Computed values

single Mg atom adsorbed at an A-type, square-microfaceted step of Ir(111); transition-state theory on RPBE with r2SCAN+rVV10's prefactor (remark: the same calculation in r2SCAN+rVV10 missed its lab check on barriers); step-edge diffusion hop rate per path along the lower side of the step at 25 °C 680000 s⁻¹; step-edge diffusion hop rate per path along the lower side of the step at 100 °C 1.7e+07 s⁻¹; step-edge diffusion hop rate per path along the lower side of the step at 250 °C 6.5e+08 s⁻¹; step-edge diffusion hop rate per path along the lower side of the step at 400 °C 4.9e+09 s⁻¹
Al monomer at a close-packed step on V(110); transition-state theory on PBEsol (remark: the same calculation in r2SCAN+rVV10 missed its lab check on barriers); step-edge diffusion hop rate per path along the lower side of the step at 25 °C 2.5e+08 s⁻¹; step-edge diffusion hop rate per path along the lower side of the step at 100 °C 1.7e+09 s⁻¹; step-edge diffusion hop rate per path along the lower side of the step at 250 °C 1.6e+10 s⁻¹; step-edge diffusion hop rate per path along the lower side of the step at 400 °C 5.4e+10 s⁻¹
one Fe adatom at the triangular-microfaceted B step of the Ti(0001) surface; transition-state theory on r2SCAN+rVV10 with PBEsol's prefactor (remark: this method missed its lab check on barriers; the adatom is metastable, as it's lower once it enters or rearranges the surface; functionals disagree on its spin; the prefactor is assumed, and may be tenfold off); step-edge diffusion hop rate per path along the lower side of the step at 25 °C 1.5e+10 s⁻¹; step-edge diffusion hop rate per path along the lower side of the step at 100 °C 4.3e+10 s⁻¹
a single Ag adatom at an A step (with a square microfacet) of Al(111); transition-state theory on PBEsol with r2SCAN+rVV10's prefactor (remark: the same calculation in r2SCAN+rVV10 missed its lab check on barriers); step-edge diffusion hop rate per path along the lower side of the step at 25 °C 1.5e+06 s⁻¹; step-edge diffusion hop rate per path along the lower side of the step at 100 °C 2.8e+07 s⁻¹; step-edge diffusion hop rate per path along the lower side of the step at 250 °C 7.6e+08 s⁻¹; step-edge diffusion hop rate per path along the lower side of the step at 400 °C 4.8e+09 s⁻¹